Compound  Symmetry  Case  Functional  Remark  Result
tetragonal TiN  I4/mmm, #139  B atom occupying a N lattice site, under -1% of biaxial strain in the (001) plane, 1 in 16  SevenNet-l3i5 (machine-learned potential)  -  energy of substitution 3.19 eV
trigonal Ge5Si7  P3m1, #156  neutral vacancy on the Ge sublattice (site 4 of 5), 36-atom cell  r²SCAN  doubtful  total spin magnetic moment of the cell 0.186 μ_B; largest single-site spin moment (m_max) 0.017 μ_B
HfSSe  C2/m  sheet, 1 layer  PBE+D3(BJ)  doubtful: the k-points may have missed a band edge, or a crossing of bands  CBM effective mass 0.37 m₀
monoclinic Ni6GeSi5  Pm, #6  -  r²SCAN  -  calculated band gap E_g 0.00 eV